Computed values

Within r2SCAN+U, Ac2TiVO6 (P21/c) is found to have an effective mass of electrons of 1.60 mₑ.

Within r2SCAN, La₂NiRh₂ (Immm) is found to have an elastic constant C44 of 3.1 GPa, an elastic constant C55 of 6.1 GPa and an elastic constant C66 of 27.3 GPa.